First-principles data

Cl-covered Si(111), reaction GeCl2(g) + Cl* → GeCl3* (insertion in a surface bond) at a surface Si atom, 1.15 nm² cell
functional: transition-state theory on HSE06-D3(BJ)//r2SCAN+rVV10 with a CCSD(T) cluster correction
remark: not checked against measurements
log10(r/s⁻¹) per free site from the gas at 1 Torr and 400 °C: -10.0
log10(r/s⁻¹) per free site from the gas at 1 Torr and 600 °C: -7.5
log10(r/s⁻¹) per free site from the gas at 1 Torr and 800 °C: -5.9
log10(r/s⁻¹) per free site from the gas at 1 Torr and 1000 °C: -4.8
log_10 k(400 °C) for barrier crossing by the adsorbed reactant (k in s⁻¹): -1.5
log_10 k(600 °C) for barrier crossing by the adsorbed reactant (k in s⁻¹): 1.4

gaseous MoCp(CO), name: carbonyl(cyclopentadienyl)molybdenum
functional: ωB97M-V//ωB97X-D3(BJ)
remark: a ground state's spin is unsure
Mo 4d character of the excess-electron orbital in the relaxed anion: 62 %
C 2p character of the excess-electron orbital in the relaxed anion: 15 %
O 2p character of the excess-electron orbital in the relaxed anion: 11 %
Mo 5s character of the excess-electron orbital in the relaxed anion: 8 %
root-mean-square (RMS) radius of the orbital occupied by the extra electron in the geometry-optimized anion: 1.7 angstrom

amorphous silicon nitride with 20 at.% incorporated H (SiN:H, simulated as Si44N62H26), reaction Si-H + HBr → Si-Br + H2 of one molecule with one Si-H bond, at one 1.48 Å bond picked for a low transition state, with the attacked Si bonded to H at 1.48, N at 1.74, N at 1.75 and N at 1.78 Å, and the leaving H to 1 Si, in the product
functional: r2SCAN+rVV10
remark: the glass is a bond-switching model
Bader charge on the attacked Si atom: 2.97 e
Bader charge on the Br atom of the molecule: -0.70 e

amorphous Si3N4 terminated with 4.3 F atoms and 4.3 NH groups per nm², etch step (*N)2SiF2 + HCl(g) → (*N)SiClF2 + *NH (HCl breaking the Si-N back bond; once the site has reacted with 1 HF), fourfold-coordinated Si, initially 1.58/1.58 Å from its F neighbors and 1.72/1.74 Å from its N neighbors, 1.72 Å bond dissociates, 1.16 nm² simulation cell
functional: rev-vdW-DF2//r2SCAN+rVV10
remark: not checked against measurements; one patch of a glass that a learned potential made; one site of one small amorphous model; the surface is metastable, as it has a lower form
adsorption energy of the pre-reaction complex (negative if exothermic): -0.31 eV
reaction energy from separated reactants to product at the most favorable site found: -0.88 eV

cleavage of the In(OH)–H bond in gas-phase InH(OH)
functional: r2SCAN-D4//ωB97X-D3(BJ)
remark: not checked against measurements
BDE at 0 K: 1.02 eV

amorphous In-Ga-Zn-O (In:Ga:Zn = 3:1:2), Zn atom (neighbours O at 2.05, 2.11, 2.18, 2.23 and 2.26 Å; H at 1.80 Å; nearest metal Zn at 2.86 Å; 1.77 Å from the defect) at an O vacancy holding one H (charge +1; as H on metal; the missing O was bonded to 2 In and 2 Zn; nearest metals Zn at 1.8 Å, In at 2.1 Å, In at 2.5 Å, Zn at 2.6 Å and In at 3.1 Å)
functional: LAK ΔSCF on r2SCAN geometries
remark: not checked against measurements; a learned potential made the glass; without the cell's charged background, about 0.2 eV higher per unit of positive charge
ΔBE(Zn 2p) relative to the Zn mean in the defect-free film: 0.33 eV

gaseous zirconium tetrabromide (ZrBr4), Zr atom (bonded to 4 Br), free molecule
functional: r2SCAN on r2SCAN+rVV10 geometries
Bader effective charge of zirconium in the ground state: 2.15 e
QTAIM charge of Zr in the presence of the core hole, including the hole's charge: 1.98 e

lone palladium atom on a free-standing one-layer 1T-HfSe2 membrane with two Se vacancies, one in each face and as near each other as possible
functional: r2SCAN+rVV10
remark: not checked against measurements; the empty opening is metastable; leaving the opening costs more
ΔE‡ for passage through the sheet, relative to the landing site: 0.96 eV